Task: estimate the r2SCAN+rVV10 result for a neutral Cd vacancy in MgCd4S5 (I-4).
Answer: total magnetic moment difference (cell with one vacancy minus perfect cell) 0.00 μ_B

Task: estimate the r²SCAN result for Vac_Ni⁰ in Zr₂CoNi₆ (C2/m).
Answer: total magnetic moment difference (cell with one vacancy minus perfect cell) -0.39 μ_B

Task: estimate the r²SCAN result for Vac_O⁰ in Ba₆PtTi₅O₁₈ (P3m1).
Answer: total magnetic moment difference (cell with one vacancy minus perfect cell) 0.00 μ_B

Task: estimate the r²SCAN result for a neutral Au vacancy in KAu3In4 (P4/mmm).
Answer: total magnetic moment difference (cell with one vacancy minus perfect cell) 0.00 μ_B